Q: What does r2SCAN meta-GGA give for a Zn atom (bonded to 4 O; 3.72 Å from the defect) at an O vacancy holding one H (charge -1; as H on metal; the missing O was bonded to 2 Ga and 1 Zn; nearest metals Ga at 1.5 Å, Ga at 1.7 Å, Zn at 2.1 Å, Zn at 3.2 Å and Zn at 3.4 Å) in amorphous 1:1:2 indium-gallium-zinc oxide (remark: not checked against measurements; a learned potential made the glass; metals trap two of the electrons, and in HSE06 such forms are almost never as stable as charge +1; without the cell's charged background, about 0.2 eV higher per unit of positive charge; with the core hole its sign may differ)?
A: The initial-state Zn 1s binding-energy shift (relative to its element's mean in the defect-free film) is -0.50 eV and the initial-state Zn 1s binding-energy shift (relative to the same atom without the defect) is 0.06 eV.